Within rev-vdW-DF2, iodine transfer from adsorbed SiI2CH3 to the Si-terminated TiSi(210) surface (b < c < a setting) to form adsorbed SiICH3 (remark: this method missed its lab check) is found to have an activation energy from the adsorbed reactant of 0.05 eV.
Within r²SCAN+rVV10//rev-vdW-DF2, the reaction NH3* → NH2* + H* on Mo(110) precovered with 2.7 CH2CHCH2 per nm² (1.12 nm² cell) (remark: the same calculation in rev-vdW-DF2 missed its lab check on clean surfaces' barriers; the barrier may be too high, as the path starts above the reactants' lowest state) is found to have an activation energy from the adsorbed reactant of 0.86 eV, an activation barrier for the back reaction starting from separately adsorbed products of 1.90 eV and a change in apparent activation energy relative to the clean surface, both measured from the gas phase of 0.36 eV.